Q: What does r²SCAN give for HfZrGe2 [P21/m] (4 + 4 superlattice)?
A: The average distance from Hf to its 7 nearest neighbors is 2.814 angstrom and the average distance from Zr to its 7 nearest neighbors is 2.823 angstrom.